Task: estimate the DFT-r2SCAN result for Al5As4Sb (R3m) (using the Ga5As4Sb cell parameters).
Answer: lowest optical phonon frequency at Γ (imaginary shown as negative) 47.02 cm^-1

Q: What does DFT-HSE06 give for BaSr2TiSn2O9 (P3m1)?
A: The cell volume per atom is 13.0 Å³ per atom.

Q: What does DFT-HSE06 give for InCo2Ge2 (C2/m)?
A: The density of states within about 0.4 eV of the Fermi energy is 0.267 states/eV per atom.

Q: What does r2SCAN+D3(BJ)-ATM give for AgNaK2O2 (P-4m2)?
A: The largest normal-mode wavenumber at the simulation cell's Brillouin-zone center is 340.5 cm^-1 and the excess enthalpy over a mechanical mixture of P4/nmm KNaO and P4/nmm KAgO is 7.315 meV/atom.

Q: What does HISS give for Pd2ZrP2 (P-3m1)?
A: The calculated band gap is 0.00 eV.

Q: What does DFT-PBEsol give for PbSr2O4 (P2_1/m) (remark: without LO-TO splitting)?
A: The highest optical phonon frequency at Γ is 631 cm^-1.

Task: estimate the DFT-r2SCAN result for alpha-SrSiO3 (C2/c) (+2.4% biaxial strain in the (001) plane).
Answer: calculated Eg (direct) 5.255 eV

Task: estimate the DFT-r2SCAN result for AgSr6N (C2/m).
Answer: lowest optical phonon frequency at Γ (imaginary shown as negative) 49.08 cm^-1